Calculated properties

When the reaction Ir(cyclo[CCHCHCHCH])(CO)2* → Ir(CO)2* + cyclo[CCHCHCHCH]* on Al/Ir-terminated IrAl(110) is calculated with harmonic transition-state theory on r2SCAN+rVV10//rev-vdW-DF2 (remark: the same calculation in rev-vdW-DF2 missed its lab check on barriers; an adsorbate's ring lies on the surface, and has nearly left its metal), the base-10 logarithm of the forward reaction rate constant in s⁻¹ at 200 °C is 1.3, the base-10 logarithm of the forward reaction rate constant in s⁻¹ at 300 °C is 3.4 and the base-10 logarithm of the forward reaction rate constant in s⁻¹ at 400 °C is 4.9. When a Pt interstitial (Pt(i)) in α-Al2O3 (charge -1, spin 1/2, about C1 symmetry, nucleus: Al with 4 O at 1.77 to 2.00 Å, 2.29 Å from the atom with the most spin) is calculated with PBEsol on HSE06 geometries (remark: this charge is never the stable one), the ²⁷Al quadrupolar coupling constant is -11.4 MHz and the atomic spin population (Voronoi partitioning) is 0.040 electrons. We ran hybrid DFT (HSE06) on Cr on Ga's site in zinc-blende GaP (space group F-43m) (charge -2, spin 5/2, about Td symmetry, nucleus: Cr with 4 P at 2.40 Å, part of the defect and with the most spin) (remark: transition-metal guests' couplings missed their lab check; the orbital term is left out, and may be large) and found that its A_iso(⁵³Cr) is 15.0 MHz and its chromium-53 anisotropic hyperfine coupling T (A∥ = a_iso + 2T) is 0.00 MHz. We ran ωB97M-V//ωB97X-D3(BJ) on the gas-phase abstraction Al(CH3CH(CH3)O)(CH3)2 + Cl → Al(CH3CH(CH3)O)(CH2)(CH3) + HCl and found that its enthalpy of reaction at 298 K is -16.8 kJ/mol, its reaction Gibbs free energy (T = 100 °C, p = 1 bar) is -24.0 kJ/mol, its reaction Gibbs free energy (T = 200 °C, p = 1 bar) is -26.4 kJ/mol, its reaction Gibbs free energy (T = 300 °C, p = 1 bar) is -29.0 kJ/mol and its reaction Gibbs free energy (T = 400 °C, p = 1 bar) is -31.5 kJ/mol. When the F–W complex (F(O)–W(Hf)) in ordered Hf0.5Zr0.5O2 (space group #7) (polar orthorhombic phase, Hf and Zr in alternate (001) planes, charge -1, spin 1, on the O site with 2 Hf and 1 Zr at a mean 2.11 Å, about C1 symmetry, nucleus: W with 5 O at 2.05 to 2.25 Å, 1 F at 2.32 Å and 1 Zr at 2.81 Å, part of the defect and with the most spin) is calculated with DD-PBE0 on HSE06 geometries, the atomic spin population (Voronoi partitioning) is 1.550 electrons. When interstitial Cl in amorphous InGaZnO4 of low density (4.75 g/cm³) (mean over sites) is calculated with DD-PBE0 + transition-state theory with r2SCAN prefactors (remark: a learned potential made the glass; not checked against measurements; a lower hop is often missed; one hop doesn't show how mobile it is), the log10 k_hop for Cl relocating by its lowest-barrier hop, k in s⁻¹, q = -1, 100 °C is 0.7, the log10 k_hop for Cl relocating by its lowest-barrier hop, k in s⁻¹, q = -1, 250 °C is 4.0 and the log10 k_hop for Cl relocating by its lowest-barrier hop, k in s⁻¹, q = -1, 400 °C is 5.8. When an O atom (bonded to 1 In and 2 Ga; 3.95 Å from the defect) at interstitial H (charge +1; as a hydroxyl; nearest metals Ga at 2.3 Å, Zn at 2.3 Å, Ga at 2.4 Å, Ga at 2.5 Å and In at 2.8 Å) in amorphous mixed oxide of indium, gallium and zinc in the atomic proportions 1:4:1 is calculated with DFT (r2SCAN) (remark: such values missed their lab check; a learned potential made the glass), the ¹⁷O NMR quadrupolar coupling parameter C_Q is 5.30 MHz and the quadrupole asymmetry parameter η is 0.21. When gaseous SnHMe2 (name: hydridodimethyltin) is calculated with binary-encounter-Bethe (BEB) theory on G0W0 levels//ωB97X-D3(BJ) (remark: this method missed its lab check), the total electron ionization (EI) cross-section maximum is 11.6 Å². When the etch step (*Ge)SiI3 + H(g) → *Ge• + SiHI3(g) (H• breaking the last Si-Ge back bond, from the Si side) on Ge(111), with one H on each top Ge atom (1.25 nm² cell) is calculated with rev-vdW-DF2//r2SCAN+rVV10 (remark: r2SCAN+rVV10 missed its lab check on barriers; a lower path may exist; any barrier to the etchant's arrival is left out; for an etchant aimed at that atom, though a free one may go elsewhere; semilocal DFT tends to lower or remove radicals' barriers), the transition state energy E_TS referenced to the free reactants is -1.02 eV, the activation energy of the reverse reaction starting from the adsorbed products is 0.40 eV and the maximum energy increase from any state to any later state along the reaction path, counting desorption is 0.47 eV. When the gas-phase abstraction Ru(chd)(CO)3 + O → Ru(cyclo[CH2CHCHCHCHCH])(CO)3 + OH (chd: 1,3-cyclohexadiene) is calculated with transition-state theory with Eckart tunneling on r2SCAN-D4//ωB97X-D3(BJ) (remark: not checked against measurements; in ωB97M-V at 300 °C it's limited by collisions, so only an upper bound; a far lower saddle may exist; overstated, as the saddle lies below the reactants; the pair may be trapped as a complex; a second search found a slower path, over a saddle), the common logarithm of the high-pressure limiting rate coefficient in cm³ molecule⁻¹ s⁻¹ at 100 °C is -9.2, the common logarithm of the high-pressure limiting rate coefficient in cm³ molecule⁻¹ s⁻¹ at 200 °C is -9.2, the common logarithm of the high-pressure limiting rate coefficient in cm³ molecule⁻¹ s⁻¹ at 300 °C is -9.2 and the common logarithm of the high-pressure limiting rate coefficient in cm³ molecule⁻¹ s⁻¹ at 400 °C is -9.1. We ran transition-state theory with Eckart tunneling on ωB97M-V//ωB97X-D3(BJ) on the gas-phase reaction Si(OCH3)4 + HBr → SiBr(OCH3)3 + CH3OH (remark: this method missed its lab check on rates) and found that its common logarithm of the high-pressure limiting rate coefficient in cm³ molecule⁻¹ s⁻¹ at 100 °C is -24.2, its common logarithm of the high-pressure limiting rate coefficient in cm³ molecule⁻¹ s⁻¹ at 200 °C is -22.0, its common logarithm of the high-pressure limiting rate coefficient in cm³ molecule⁻¹ s⁻¹ at 300 °C is -20.5 and its common logarithm of the high-pressure limiting rate coefficient in cm³ molecule⁻¹ s⁻¹ at 400 °C is -19.4. We ran r2SCAN+rVV10 on a neutral Si atom on C's site in H-terminated diamond(111) (0.88 nm² cell) and found that its mean bond distance from Si in the top atomic layer to neighbouring host atoms is 1.77 angstrom, its bond length averaged over all bonds from a second-atomic-layer Si atom to the host lattice is 1.77 angstrom, its average Si–host bond length for Si in the third atomic layer is 1.74 angstrom, its d̄_Si-host, fourth atomic layer is 1.72 angstrom and its mean length of the Si atom's bonds to the host (in the eighth atomic layer) is 1.72 Å. We ran rev-vdW-DF2 on Co(CO)4 on Al/Co-terminated CoAl(110) in the presence of preadsorbed C2H5 (3.3 × 10¹⁴ cm⁻²) (0.91 nm² cell) (remark: it may split as it lands) and found that its minimum Co-Co bond length between adsorbate and surface is 2.48 angstrom, its nearest-neighbour Co_ads–Al_surf distance is 2.63 angstrom, its nearest-neighbour C_ads–Co_surf distance is 1.82 angstrom, its longest intra-adsorbate Co-C bond length is 1.98 angstrom and its longest intra-adsorbate C-O bond length is 1.19 angstrom. We ran DFT (r2SCAN) on N on C's site with added H near the interface of SiO2 on the polar faces of 4H-SiC (3.9 Å into the 4H-SiC from interface 1, the Si face, (0001), of 4H-SiC against SiO2) (remark: one site in one model; shallow levels aren't counted; the passivant doesn't stay bonded at the defect; its depth differs with its charge) and found that its most stable defect charge state at the valence-band edge of 4H-SiC is 2 e and its stable charge state at the CBM of 4H-SiC is 0.00 e. When the Mg–vacancy complex (Mg(B)–V(B)) in zinc blende BN (charge -1, spin 1/2, about C1 symmetry, nucleus: N with 4 B at 1.56 to 1.58 Å, 2.43 Å from the atom with the most spin) is calculated with PBEsol on HSE06 geometries (remark: the ground state is unsure), the isotropic hyperfine parameter A_iso of ¹⁴N is 5.56 MHz, the dipolar hyperfine coupling T of ¹⁴N (A∥ = A_iso + 2T) is 2.42 MHz, the ¹⁴N NQCC is 0.12 MHz and the atomic spin population (Voronoi partitioning) is 0.038 electrons. We ran r2SCAN on HSE06 geometries on the N–vacancy complex (N(O)–V(Y)) in C-type Y2O3 (charge -3, spin 1/2, on the Y site with 6 O at a mean 2.28 Å, about C1 symmetry, nucleus: Y with 1 N at 2.22 Å and 5 O at 2.27 to 2.36 Å, 2.22 Å from the atom with the most spin) and found that its atomic spin population (Voronoi partitioning) is 0.005 electrons. We ran hybrid DFT (HSE06) on As on Ga's site next to Sn on Ga's site in zinc-blende GaAs (space group F-43m) (charge 0, spin 1/2, about Cs symmetry, nucleus: As with 4 Ga at 2.44 to 2.45 Å, 5.57 Å from the atom with the most spin, mean of 2 alike) (remark: the isotropic part lacks core polarization; in a test radical the isotropic part was over 25% off the all-electron value) and found that its ⁷⁵As principal hyperfine coupling constant of smallest magnitude is 47.4 MHz, its ⁷⁵As A-tensor principal value (second largest in magnitude) is 48.5 MHz and its principal HFCC A(⁷⁵As), greatest in magnitude is 60.4 MHz. We ran G0W0@ωB97X-D3(BJ)//ωB97X-D3(BJ) on gaseous ZnEt2(NHMe2) (name: (dimethylamine)diethylzinc) and found that its binding energy of the occupied level numbered 1 from the HOMO, degenerate sets counted once is 8.1 eV. We ran optB86b-vdW on a bilayer of α-In2Se3-type Ga2Te3 (fourfold side down) in AbBcA CbBaC stacking (sites lettered from the bottom, anions in capitals) (remark: not checked against measurements; rough, as the gap is nearly or fully closed; a layer's own planes slip at some shifts, so it may keep its form only by symmetry; a negative gap means that bands overlap) and found that its theoretical band gap is -0.04 eV. We ran PBE0-D3(BJ)/SMD//B3LYP-D4 on hydrolytic Si–N scission mediated by aqueous H2SO4 in a Si(NHSiH3)2F-NHSiH3 cluster representing silicon nitride (3 further explicit waters, etchant at 1 mol/L, its parts already together, associative path) (remark: this method missed its lab check; the change with temperature is unreliable; another of the molecules may react from a side branch more easily; ωB97M-V's Si-N barriers are far below those from measured etch rates) and found that its log10 of the per-bond transition state theory rate in s⁻¹ at 80 °C with 1 M preformed etchant complex is 5.6. We ran PBE0-D3(BJ)//ωB97X-D3(BJ) on the gas-phase dissociative ionization e⁻ + ScCp2(SiH3) → ScCp(SiH3) + Cp⁺ + 2 e⁻ (remark: not checked against measurements) and found that its thermodynamic threshold energy at 0 K is 12.62 eV. We ran LAK on r2SCAN geometries on an In atom (neighbours O at 2.06, 2.09, 2.11, 2.23 and 2.23 Å; nearest metal Ga at 3.00 Å; 3.19 Å from the defect) at an O vacancy with one H 3.5 Å away (charge 0; as H on metal; the missing O was bonded to 1 Ga and 3 Zn; the metals nearest to the vacant site are Zn at 1.6 Å, Zn at 2.0 Å, Zn at 2.0 Å, Zn at 2.2 Å and Zn at 3.2 Å) in amorphous In-Ga-Zn oxide (In:Ga:Zn = 2:1:3) (remark: a learned potential made the glass; this form is never the stable one in HSE06) and found that its s-channel spin population in the atom's projector augmented-wave sphere is 0.001 electrons, its α minus β p-electron population in the atom's PAW sphere is 0.002 electrons and its d-orbital spin population in the atom's PAW sphere is 0.004 electrons. When the Na–F complex (Na(Ca)–F(i)) in fluorite CaF2 (in its lowest form at each charge) is calculated with DFT (r2SCAN) (remark: the supercell may bias an open shell's anisotropy; not checked against measurements), the (dE_f/dε_∥)_min over orientations, (001) biaxial strain, tension positive, q = +1, E_F = E_VBM is -162 meV/%, the maximum dE_f/dε over defect orientations for biaxial tensile strain in the (001) plane, q = +1, E_F at the VBM is -86 meV/%, the lowest slope of formation energy vs. tensile strain among defect orientations, uniaxial stress along [110], charge +1, Fermi level at the valence band maximum is -43 meV/% and the max ∂E_form/∂ε for [110] uniaxial stress, tension positive, maximum taken over orientations, charge state q = +1, ε_F = VBM is -23 meV/%. We ran LAK on r2SCAN geometries on an O atom (bonded to 1 In and 2 Ga at 1.82 to 2.14 Å) in a-InGaO (In:Ga = 1:5) (defect-free, quenched sample 8) (remark: such values missed their lab check; a learned potential made the glass) and found that its ¹⁷O NMR quadrupolar coupling parameter C_Q is 4.94 MHz. We ran r2SCAN+rVV10 on the etch step F(g) → F (on the site's own Ge), with the surface's Si-Si and Ge-F parted, and Si-F formed (the first reaction of F• near the Ge-Si back bond of (*Si)GeF3; once the site has reacted with 2 F2; Ge in place of the reacting Si atom) on silicon (100)-(2×1) with a single fluorine on each dimer atom (1.18 nm² cell) and found that its ZPE correction to the reaction energy (separated reactants → product) is 0.06 eV. When an O atom (neighbours In at 2.05 Å (which has 6 O), In at 2.09 Å (5 O), In at 2.13 Å (6 O), In at 2.45 Å (6 O)) in a-InZnO (In:Zn = 2:1) (defect-free, quenched sample 3, 1 eV broadening, energy scale calibrated to ZnO's measured peak) is calculated with LAK with a full core hole on r2SCAN geometries (remark: not checked against measurements; a learned potential made the glass), the O K-edge XAS peak cross-section (1st of 3 peaks) is 0.98 Mb, the σ_abs at O K-edge peak 2 of 3 is 0.72 Mb and the O K-edge XANES intensity at the top of peak 3 of 3 (as a cross section) is 0.86 Mb. When SiH4 on MnP-type RhSi(011) (axes b < a < c), Si termination, precovered with 12.6 Si per nm² (1.58 nm² cell) is calculated with optB88-vdW//rev-vdW-DF2 (remark: the same calculation in rev-vdW-DF2 missed its lab check on clean surfaces; the search may have missed a lower arrangement of the layer), the adsorption energy ΔE_ads (exothermic negative) is -0.32 eV. When a substitutional Li impurity at the Ga site (Li(Ga)) in beta-Ga2O3 (charge -1, spin 1/2, on the Ga site with 4 O at a mean 1.84 Å, about Cs symmetry, nucleus: Ga with 4 O at 1.83 to 1.86 Å, 4.27 Å from the atom with the most spin) is calculated with r2SCAN on HSE06 geometries, the e²qQ/h for ⁶⁹Ga is 15.1 MHz and the atomic spin population (Voronoi partitioning) is -0.001 electrons. We ran r2SCAN+rVV10 on AlN(10-10) with one NH2 on each top Al and one H on each top N, after 1.1 NH2 per nm² are replaced by Br (0.93 nm² cell) (remark: from a provisional projection) and found that its average ICOHP of the Br-Al bonds for added Br coordinated to 1 Al is -5.98 eV and its ICOBI_avg (Br–Al) for added Br with 1 Br–Al bonds is 0.76. We ran r2SCAN+rVV10//rev-vdW-DF2 on SiH3Cl on Ni/Si-terminated NiSi(111) in the presence of preadsorbed CH2CHCH2 (1.7 × 10¹⁴ cm⁻²) (1.16 nm² cell) (remark: the same calculation in rev-vdW-DF2 missed its lab check on clean surfaces) and found that its adsorption energy ΔE_ads (exothermic negative) is -0.63 eV. When the Mg–Sn complex (Mg(In)–Sn(In)) in bixbyite In2O3 (charge +1, spin 1/2, on the In site with 6 O at a mean 2.18 Å and the In site with 6 O at a mean 2.19 Å, about C1 symmetry, nucleus: Mg with 6 O at 2.09 to 2.24 Å, part of the defect, 2.09 Å from the atom with the most spin) is calculated with DD-PBE0 on HSE06 geometries (remark: the isotropic part lacks core polarization), the isotropic part of the ²⁵Mg hyperfine tensor is 3.91 MHz and the anisotropic ²⁵Mg hyperfine coupling constant b (A∥ = a + 2b) is -0.24 MHz. We ran HSE06 ΔSCF on r2SCAN+rVV10 geometries on a C atom (in C2H3O2; bonded to 2 O and C) of the adsorbed product of the step OH* + AcOH → OAc* + H2O on hydroxylated wurtzite ZnO(0001), with 5.6 bridging OH per nm² (coverage 0.92 per nm²) (remark: not checked against measurements; the slab has an unscreened polarization field; the product may have lower forms; less sure, as electrons probably drifted into a level that the hole pulls down) and found that its C 1s core-electron binding energy shift (ΔCEBE) relative to C bound to 2 O and C in an isolated AcOH molecule is -3.36 eV.